Simulation summary

unsupported (111) nanosheet comprising 5 cationic layers of m-HfO2 (P21/c), HF uptake: 1 per 49 Å² per face / r²SCAN on r²SCAN+rVV10 geometries (remark: not checked against measurements) / surface energy per unit area (mean of both faces, relative to the crystal and free HF at 0 K): 0.72 J/m^2 / relative energy ΔE taking the bulk m-phase (P21/c) and isolated HF at 0 K as zero: 220.0 meV per cation / [E(slab + n HF) − E(bare slab) − n E(HF)]/n: -2.311 eV
a free-standing (011) film of 3 cation layers cut from monoclinic (P21/c) Hf0.5Zr0.5O2, Hf and Zr in alternate planes, bare / r²SCAN on r²SCAN+rVV10 geometries (remark: not checked against measurements) / surface energy per unit area (mean of both faces): 1.74 J/m^2 / relative energy with the bulk monoclinic (P21/c) phase set to zero: 1364.3 meV per cation / abs. face-to-face vacuum-level offset: 0.75 eV
unsupported (111) nanosheet comprising 2 cationic layers of orthorhombic Pca21-ZrO2, polarization along c, 1 F⁻ adsorbed on the positive surface and 1 O replaced by F on the negative surface per 46 Å² cell / r²SCAN on r²SCAN+rVV10 geometries (remark: not checked against measurements) / surface energy per unit area (mean of both faces, relative to the crystal and free HF and H2O at 0 K): 0.76 J/m^2 / excess energy over the bulk monoclinic (P21/c) polymorph and free HF and H2O molecules at 0 K: 590.4 meV per cation / energy of the uncleaved crystal above the bulk monoclinic phase (space group P21/c): 50.0 meV per cation / energy change relative to the clean slab per surface charge pair added, with HF uptake and H2O release (negative if favourable): -2.703 eV / vacuum level offset ΔE_vac (positive polar face minus negative polar face): 0.57 eV
free-standing (001)-cut membrane of rutile-structured TiO2 (P42/mnm) comprising 10 cationic layers, 2×2 supercell, 2 NH3 adsorbed on each surface per 84 Å² cell / r²SCAN+rVV10 (remark: not checked against measurements) / surface energy per unit area (mean of both faces, relative to the crystal and free NH3 at 0 K): 1.17 J/m^2